Simulation summary

formula, space group, method, absorption cross section per unit volume of a small sphere in water from 400 to 700 nm [μm²/μm³], absorption cross section per unit volume of a small sphere in water from 700 to 1350 nm [μm²/μm³]
AuSb2Te, "R-3m, rhombohedral", r2SCAN+rVV10, 6.8, 1.1
Nb13Ru3, Amm2, DFT (r2SCAN), 11, 3.1
La2CuGe3, "P-6m2, hexagonal", DFT (r2SCAN), 16, 5.0
Cu8Al, I4/mmm, DFT (r2SCAN), 30, 0.93
Zr7PS12, "R-3, rhombohedral", DFT (r2SCAN), 9.6, 1.9
BaAl3, "P6_3/mmc, hexagonal", DFT (r2SCAN), 13, 5.0
ordered MgZr0.5Ti0.5, "P4mm, tetragonal", DFT (r2SCAN), 12, 3.6
YMg3Pt, "P2_1/m, monoclinic", DFT (r2SCAN), 21, 4.5
TiTa2Ru5B2, "P4/mbm, tetragonal", DFT (r2SCAN), 5.7, 1.6
Y6Ni2Cu, Immm, DFT (r2SCAN), 19, 5.4
ZrTa2Nb3, "P4/mmm, tetragonal", DFT (r2SCAN), 17, 3.7
MgRh4Ge6, "I-42m, tetragonal", DFT (r2SCAN), 10, 5.2
LiMg2Ga, "Fm-3m, cubic", DFT (r2SCAN), 5.4, 1.2
Sr2AuIn, "P4/mmm, tetragonal", DFT (r2SCAN), 37, 5.9
YbPtZn, "Pnma, orthorhombic", DFT (r2SCAN), 20, 5.2
NiScS2, P3m1, DFT (r2SCAN), 14, 9.3